DFT results

* α-cristobalite SiO₂(101) with 4.9 single Si-OH groups per nm², reaction O-Hf(NEtMe)3* + HCOOH → O-Hf(NEtMe)2(O2CH)* + HNEtMe (co-reactant's ligand exchange; following O-H* + Hf(NEtMe)4 → O-Hf(NEtMe)3* + HNEtMe; the grafted Hf is bonded to one O and one OH of the surface), 1.63 nm² supercell: HSE06-D3(BJ)//r2SCAN+rVV10 (remark: not checked against measurements; includes a rearrangement after desorption; other bonds change too) desorption energy of the gaseous product -0.16 eV